formula; space group; system; method; result
AlTiBiLaO₆; R3, #146; -; PBEsol+DMFT; "maximum PM-phase persistent d-shell moment 0.919 Bohr magnetons; largest instantaneous d-shell moment m_inst 1.334 Bohr magnetons"
Hf2Zr3MoN6; P-62m; -; PBEsol+DMFT; "maximum PM-phase persistent d-shell moment 0.157 Bohr magnetons; largest instantaneous d-shell moment m_inst 1.638 Bohr magnetons; mass enhancement m*/m 1.041"
intermetallic TiTa₄; R-3m, #166; (0001) plane strained biaxially by -1.2%; PBEsol+DMFT; "maximum PM-phase persistent d-shell moment 0.246 Bohr magnetons; largest instantaneous d-shell moment m_inst 1.621 Bohr magnetons; mass enhancement m*/m 1.067"
intermetallic TiCu₂Pt₂; I4/mmm, #139; -; PBEsol+DMFT; "maximum PM-phase persistent d-shell moment 0.215 Bohr magnetons; largest instantaneous d-shell moment m_inst 1.584 Bohr magnetons; mass enhancement m*/m 1.138"
intermetallic Ru₂Al₃; I4/mmm, #139; uniaxial strain ε = +1% along [100]; PBEsol+DMFT; "maximum PM-phase persistent d-shell moment 0.032 Bohr magnetons; largest instantaneous d-shell moment m_inst 1.367 Bohr magnetons; mass enhancement m*/m 1.081"
barium iron carbide (BaFe₂C₂); I4/mmm, #139; -; PBEsol+DMFT; "maximum PM-phase persistent d-shell moment 0.211 Bohr magnetons; largest instantaneous d-shell moment m_inst 1.705 Bohr magnetons; mass enhancement m*/m 1.290"
potassium niobium sulfide (KNbS₃); R-3, #148; -; PBEsol+DMFT; "maximum PM-phase persistent d-shell moment 0.000 Bohr magnetons; largest instantaneous d-shell moment m_inst 1.611 Bohr magnetons"
Mg2CoAl3; P63/mmc; -; PBEsol+DMFT; "maximum PM-phase persistent d-shell moment 0.158 Bohr magnetons; largest instantaneous d-shell moment m_inst 1.333 Bohr magnetons; mass enhancement m*/m 1.188"
La2LuNi2; Cmmm; -; PBEsol+DMFT; "maximum PM-phase persistent d-shell moment 0.039 Bohr magnetons; largest instantaneous d-shell moment m_inst 1.000 Bohr magnetons; mass enhancement m*/m 1.088"
MoVS₂Se₂; P-6m2, #187; -; PBEsol+DMFT; "maximum PM-phase persistent d-shell moment 0.540 Bohr magnetons; largest instantaneous d-shell moment m_inst 1.830 Bohr magnetons; mass enhancement m*/m 1.458"
calcium magnesium iron oxide (CaMgFe₄O₆); C2/m, #12; -; PBEsol+DMFT; "maximum PM-phase persistent d-shell moment 3.857 Bohr magnetons; largest instantaneous d-shell moment m_inst 3.876 Bohr magnetons"
Sc2TiTe4; Cmmm; on the lattice of Sc2HfTe4; PBEsol+DMFT; "maximum PM-phase persistent d-shell moment 1.115 Bohr magnetons; largest instantaneous d-shell moment m_inst 1.806 Bohr magnetons; mass enhancement m*/m 2.079"
cobalt platinum silicide (CoPtSi₄); P4/mmm, #123; at 6 gigapascals; PBEsol+DMFT; "maximum PM-phase persistent d-shell moment 0.027 Bohr magnetons; largest instantaneous d-shell moment m_inst 1.270 Bohr magnetons; mass enhancement m*/m 1.040"
PdS2Cl6; P-1; -; PBEsol+DMFT; "maximum PM-phase persistent d-shell moment 0.000 Bohr magnetons; largest instantaneous d-shell moment m_inst 0.809 Bohr magnetons"
rubidium chromium fluoride (RbCrF₆); R-3, #148; (0001) plane strained biaxially by -2.4%; PBEsol+DMFT; "maximum PM-phase persistent d-shell moment 0.993 Bohr magnetons; largest instantaneous d-shell moment m_inst 1.660 Bohr magnetons"
intermetallic Mo₃Cr; Pm-3n, #223; -; PBEsol+DMFT; "maximum PM-phase persistent d-shell moment 0.349 Bohr magnetons; largest instantaneous d-shell moment m_inst 2.104 Bohr magnetons; mass enhancement m*/m 1.234"